DFT results

We ran PBEsol at r²SCAN's lattice on interstitial C next to interstitial N in diamond cubic Si (Fd-3m) (charge -1, Cs symmetry) and found that its mean distance from N to 3 Si neighbours (for the defect's N, 64-site cell, one k-point) is 1.749 Å and its mean distance from C to 3 Si neighbours (for the defect's C, 64-site cell, one k-point) is 1.789 Å.